Q: What does rMS-RPBEl give for yttrium silicide (YSi2) (No. 15) (cell parameters taken from NpSi2)?
A: The density of states N(E) averaged over approximately EF ± 0.4 eV is 0.430 states/eV per atom.

Task: estimate the rev-vdW-DF2 result for VSeS (No. 6) (ferromagnetic (010) planes stacked antiferromagnetically).
Answer: density of states N(E) averaged over approximately EF ± 0.4 eV 0.700 states/eV per atom, largest single-site spin moment (m_max) 0.004 μ_B and relative energy vs. FM start 3.44 meV per V atom

Task: estimate the HISS result for iron aluminum germanide (Fe9Al2Ge) (No. 164).
Answer: density of states N(E) averaged over approximately EF ± 0.4 eV 0.342 states/eV per atom, electron spin polarization in an energy window around EF -31.66 % and largest single-site spin moment (m_max) 3.011 μ_B

Q: What does PBEsol give for Fe7Ni9 (I4/mmm) (remark: not the ground state; doubtful: it relaxed to a cell whose proportions differ from the given one's by over 8%)?
A: The density of states N(E) averaged over approximately EF ± 0.4 eV is 1.405 states/eV per atom, the electron spin polarization in an energy window around EF is -16.62 % and the largest single-site spin moment (m_max) is 2.469 μ_B.

Q: What does BEEF-vdW give for Sc6CoNi (Pmmm)?
A: The density of states N(E) averaged over approximately EF ± 0.4 eV is 1.385 states/eV per atom, the electron spin polarization in an energy window around EF is -1.84 % and the largest single-site spin moment (m_max) is 0.420 μ_B.

Q: What does HSE06 give for scandium bismuth ruthenium oxide (ScBi3Ru2O9) (No. 12)?
A: The density of states N(E) averaged over approximately EF ± 0.4 eV is 0.067 states/eV per atom, the electron spin polarization in an energy window around EF is -64.01 % and the largest single-site spin moment (m_max) is 0.708 μ_B.

Task: estimate the r²SCAN result for NiPtAuZn intermetallic (No. 123) (spin-unpolarized).
Answer: density of states N(E) averaged over approximately EF ± 0.4 eV 0.841 states/eV per atom and energy with respect to the ferromagnetically initialized state 35.92 meV per Ni atom

Task: estimate the r²SCAN result for Nb3SnS6 (P6322).
Answer: density of states N(E) averaged over approximately EF ± 0.4 eV 0.327 states/eV per atom

Q: What does r²SCAN give for Zr8Cu2FeNi intermetallic (No. 89) (strained +1.8% in shear between [001] and [110])?
A: The density of states N(E) averaged over approximately EF ± 0.4 eV is 1.165 states/eV per atom, the strain-induced change in total energy is 0.452 meV atom⁻¹ and the shear stress component is 0.439 GPa.

Task: estimate the PBEsol result for MnFe15 intermetallic (No. 221).
Answer: density of states N(E) averaged over approximately EF ± 0.4 eV 0.983 states/eV per atom, electron spin polarization in an energy window around EF 38.52 % and largest single-site spin moment (m_max) 2.381 μ_B

Task: estimate the rMS-RPBEl result for Ti2Ta2Se7Te (No. 6) (-2% (001) biaxial strain).
Answer: density of states N(E) averaged over approximately EF ± 0.4 eV 0.422 states/eV per atom

Task: estimate the HSE06 result for HfZrCu2Ga2 intermetallic (No. 187) (P-6m2 configuration, 25% heteroatomic pairs).
Answer: density of states N(E) averaged over approximately EF ± 0.4 eV 0.363 states/eV per atom

Q: What does PBEsol give for Sr2Mg2ZnGa3Si4 (No. 8)?
A: The density of states N(E) averaged over approximately EF ± 0.4 eV is 0.255 states/eV per atom.

Q: What does r²SCAN give for Au4In3Sn3Sb2 (R3m)?
A: The density of states N(E) averaged over approximately EF ± 0.4 eV is 0.409 states/eV per atom.

Task: estimate the PBEsol result for IrMn intermetallic (No. 123).
Answer: density of states N(E) averaged over approximately EF ± 0.4 eV 0.984 states/eV per atom, largest single-site spin moment (m_max) 2.014 μ_B and orbital moment m_orb of the most strongly magnetic element 0.060 μ_B

Task: estimate the r2SCAN+D3(BJ) result for C4H9As7 (No. 11).
Answer: density of states N(E) averaged over approximately EF ± 0.4 eV 0.098 states/eV per atom

Task: estimate the r²SCAN result for Y3PS2 (No. 12) (Immm ordering).
Answer: density of states N(E) averaged over approximately EF ± 0.4 eV 0.358 states/eV per atom

Q: What does rMS-RPBEl give for MnAl12 intermetallic (No. 204) (+1.5% (001) biaxial strain)?
A: The density of states N(E) averaged over approximately EF ± 0.4 eV is 0.295 states/eV per atom, the strain-induced change in total energy is 4.378 meV atom⁻¹ and the average in-plane stress (tensile positive) is 2.880 GPa.

Task: estimate the PBEsol result for CdMnOS (Pmmn) (spins up-up-down-down).
Answer: density of states N(E) averaged over approximately EF ± 0.4 eV 0.406 states/eV per atom, largest single-site spin moment (m_max) 3.853 μ_B and energy difference ΔE with respect to the FM-initialised solution 2.883 meV per Mn atom

Task: estimate the r²SCAN result for Ag3CoCu6Al2 intermetallic (No. 8) (cell parameters taken from Ru3CoCu6Al2).
Answer: density of states N(E) averaged over approximately EF ± 0.4 eV 0.318 states/eV per atom, electron spin polarization in an energy window around EF -11.59 % and largest single-site spin moment (m_max) 1.895 μ_B

Task: estimate the r²SCAN result for La2Fe17 intermetallic (No. 166).
Answer: density of states N(E) averaged over approximately EF ± 0.4 eV 0.682 states/eV per atom, electron spin polarization in an energy window around EF -56.11 % and largest single-site spin moment (m_max) 2.724 μ_B

Q: What does PBEsol give for tantalum titanium tungsten nitride (Ta2TiWN2) (No. 11)?
A: The density of states N(E) averaged over approximately EF ± 0.4 eV is 0.476 states/eV per atom.

Task: estimate the r²SCAN result for Ba2CoB2O6 (No. 166).
Answer: density of states N(E) averaged over approximately EF ± 0.4 eV 0.252 states/eV per atom, electron spin polarization in an energy window around EF -100 % and largest single-site spin moment (m_max) 2.682 μ_B

Q: What does r²SCAN give for MnAu8Cu2 intermetallic (No. 12) (+1.5% (100) biaxial strain)?
A: The density of states N(E) averaged over approximately EF ± 0.4 eV is 0.294 states/eV per atom, the electron spin polarization in an energy window around EF is -3.79 %, the largest single-site spin moment (m_max) is 4.373 μ_B, the strain-induced change in total energy is 2.369 meV atom⁻¹ and the average in-plane stress (tensile positive) is 1.420 GPa.